Formula  Space group  Functional  Result
GaCa₃P₃  Cmce, orthorhombic  DFT-r2SCAN  √⟨u²⟩ per Cartesian component for Ca at 298 K 0.105 Å; √⟨u²⟩ per Cartesian component for Ga at 298 K 0.090 Å; √⟨u²⟩ per Cartesian component for P at 298 K 0.096 Å
NaSrP  P-62m  r2SCAN+rVV10  √⟨u²⟩ per Cartesian component for Na at 298 K 0.118 Å; √⟨u²⟩ per Cartesian component for Sr at 298 K 0.101 Å; √⟨u²⟩ per Cartesian component for P at 298 K 0.096 Å
ZnAl2Te2Se2  P1  r2SCAN+rVV10  √⟨u²⟩ per Cartesian component for Zn at 298 K 0.118 Å; √⟨u²⟩ per Cartesian component for Al at 298 K 0.105 Å; √⟨u²⟩ per Cartesian component for Te at 298 K 0.103 Å; √⟨u²⟩ per Cartesian component for Se at 298 K 0.104 Å
Cs2LiLa(BO3)2  Pbcm  DFT-r2SCAN  √⟨u²⟩ per Cartesian component for Cs at 298 K 0.141 Å; √⟨u²⟩ per Cartesian component for Li at 298 K 0.114 Å; √⟨u²⟩ per Cartesian component for La at 298 K 0.084 Å; √⟨u²⟩ per Cartesian component for B at 298 K 0.098 Å; √⟨u²⟩ per Cartesian component for O at 298 K 0.121 Å